DFT results

Calculations on the etch step CHF3(g) → CHF (on 1 O) + 2 F (each on 1 Ir) (CHF3 breaking its C-F bond) on pristine IrO2(110) surface (1.20 nm² supercell) with r2SCAN+rVV10 (remark: not checked against measurements; a lower path may exist; a structure isn't fully relaxed) yield an energy barrier from the adsorbed state of 1.45 eV, a saddle-point energy relative to the separated reactants of 0.46 eV, a reverse barrier of 3.15 eV and an overall activation energy, taken as the largest climb from any state to a later one of 1.45 eV.
With r2SCAN meta-GGA, we obtain for the Hg_Ga defect in InGaZnO4 (space group P2/m) (net charge -1, row-wise ordering of Ga and Zn atoms) (remark: such values missed their lab check) an initial-state ΔBE(O 1s) vs. defect-free crystal (single atom at r = 2.2 Å from defect center) of -0.27 eV, an O 1s ΔBE (initial state, defective minus perfect crystal, 3-atom average at 2.3 Å from the defect center) of -0.73 eV, an initial-state ΔBE(O 1s) vs. defect-free crystal (single atom at r = 2.4 Å from defect center) of -0.61 eV and an O 1s ΔBE (initial state, defective minus perfect crystal, 3-atom average at 4.1 Å from the defect center) of -0.60 eV.
With RPBE, we obtain for a 2-atom Bi cluster on Co(0001) (lowest flat-lying form) a shortest Bi-Bi distance in the cluster of 3.32 angstrom, a shortest bond length to surface Co of 2.64 angstrom, a net atomic charge summed over the cluster, Bader method of 0.26 e, a sum of the Hirshfeld spin moments of the cluster atoms of 0.3 Bohr magnetons and a cluster–support adhesion energy, E_adh (gas-phase cluster fixed in the adsorbed geometry as reference, positive for binding) of 4.73 eV.
Calculations on vacant O site near the boundary between non-crystalline HfO2 and non-crystalline InGaZn4O7 (6.7 Å into the amorphous InGaZn4O7 from interface 1, total charge +2, reaction: H in the O vacancy + H on a nearby anion → the vacancy + H2) with HSE06 hybrid DFT (remark: one path at one site in one model; not checked against measurements) yield a reverse barrier of 0.40 eV.
With rev-vdW-DF2//r2SCAN+rVV10, we obtain for NO adsorbed on Si(100)-(2×1), with one Cl on each dimer atom (coverage 0.85 per nm², intact) (remark: not checked against measurements; the gap nearly closes, so it's sensitive to the cell and method; at best metastable, as a reacted form is lower in r2SCAN+rVV10) an energy of adsorption, negative when adsorption is favorable of -0.11 eV.
Calculations on the gas-phase dissociative electron attachment e⁻ + Mo(iPr)F5 → Mo(iPr)F4 + F⁻ with B2GP-PLYP-D3(BJ)//ωB97X-D3(BJ) (remark: not checked against measurements) yield a reaction threshold energy from thermochemistry at 0 K of 0.00 eV.
Calculations on Al in place of one Ti atom 4.5 Å below the Si-terminated C49-TiSi2(021) surface (axes a < c < b) with rev-vdW-DF2 (remark: this method missed its lab check on pure metals; the real surface would probably be partly covered by its own adatoms; metastable, as a structure with a displaced host atom lies lower) yield an E_f(Al_Ti) with respect to solid Al and Ti of 3.41 eV.
Calculations on Si(CH3)(OC(CF3)(CHC(CF3)(O)))* → SiOC(CF3)(CHC(CF3)(O))* + CH3* on Ru(0001) with r2SCAN+rVV10//rev-vdW-DF2 (remark: not checked against measurements) yield a reaction energy with each species adsorbed separately of 0.26 eV.